PbZrO3 [No. 99]
functional: SevenNet-0 (machine-learned potential)
remark: without LO-TO splitting
highest Γ-point phonon frequency: 534 1/cm

BiInBr6, ultrathin sheet
functional: PET-MAD-S 1.6+D3(BJ) (machine-learned potential)
remark: without LO-TO splitting
highest Γ-point phonon frequency: 202 1/cm

BiSbSeTe2 [R3m]
functional: PBE+D3(BJ)
remark: without LO-TO splitting
highest Γ-point phonon frequency: 170 1/cm

MgInAlO4 [No. 160], at 4.5 gigapascals
functional: PBE
remark: without LO-TO splitting
highest Γ-point phonon frequency: 712 1/cm

K2ZrWSe6 [No. 123]
functional: PET-MAD-S 1.6 (machine-learned potential)
remark: without LO-TO splitting
highest Γ-point phonon frequency: 244 1/cm

SnPb3S4 [No. 65], at 6 gigapascals
functional: CHGNet 0.3.0 (machine-learned potential)
remark: without LO-TO splitting
highest Γ-point phonon frequency: 274 1/cm

Pb2GaVO6 [No. 123]
functional: PET-OMat-S (machine-learned potential)
remark: without LO-TO splitting
highest Γ-point phonon frequency: 646 1/cm

Ti3NbN4 [No. 123]
functional: PBE
remark: without LO-TO splitting
highest Γ-point phonon frequency: 572 1/cm

PbZnTe2 [No. 115]
functional: PET-MAD-S 1.6+D3(BJ) (machine-learned potential)
remark: without LO-TO splitting
highest Γ-point phonon frequency: 162 1/cm

Mg2ZnO3 [P-3m1], -3.6% uniaxial strain along [0001], other dimensions held
functional: r²SCAN
remark: without LO-TO splitting
highest Γ-point phonon frequency: 657 1/cm

Pb4Si3C [No. 156]
functional: SevenNet-l3i5 (machine-learned potential)
remark: without LO-TO splitting
highest Γ-point phonon frequency: 444 1/cm

chalcopyrite ZnSnAs2 [No. 122]
functional: PET-MAD-S 1.6 (machine-learned potential)
remark: without LO-TO splitting
highest Γ-point phonon frequency: 236 1/cm